{"compound": "LiInSi", "space_group": "F-43m", "method": "r2SCAN shifted to the HSE06 gap", "static refractive index n(0)": 4.07, "ε_∞": 16.6, "refractive index at a wavelength of 589 nm": 5.25, "direct absorption edge (α = 1 μm⁻¹) [eV]": 1.27, "calculated E_onset − E_g [eV]": 0.74, "direct absorption edge (α = 10 μm⁻¹) [eV]": 1.60}
{"compound": "Sc5Ni2Ag", "space_group": "I4/mcm", "method": "r²SCAN", "mean Bader atomic volume of scandium [Å3]": 13.6, "mean Bader atomic volume of nickel [Å3]": 25.9, "mean Bader atomic volume of silver [Å3]": 34.6}
{"compound": "Sr4P2O", "space_group": "Cmce", "method": "r2SCAN+rVV10", "electron effective mass for density of states calculations [m_e]": 0.41, "N_C (300 K) [cm^-3]": 6.5e+18, "spacing of the two lowest CBs [eV]": 0.57, "effective hole mass [m_e]": 1.4, "density-of-states mass m_d* for holes [m_e]": 2.7, "N_v at 300 K [cm^-3]": 1.1e+20}
{"compound": "Y2Fe3Al14", "space_group": "P63/mmc", "method": "r²SCAN", "distance between the nearest iron and aluminum atoms [Å]": 2.52, "shortest Al–Al distance [Å]": 2.55, "distance between the nearest yttrium and aluminum atoms [Å]": 2.99}